First-principles data

When Br at a substitutional site in t-Te is calculated with HSE, the Br–Te nearest-neighbour bond length for charge +1 is 2.89 angstrom, the off-center displacement of Br (charge state +1) is 0.55 angstrom, the Br–Te nearest-neighbour bond length for charge 0 is 2.69 angstrom, the off-center displacement of Br (charge state 0) is 0.51 angstrom, the Br–Te nearest-neighbour bond length for charge -1 is 2.63 angstrom and the off-center displacement of Br (charge state -1) is 0.68 angstrom.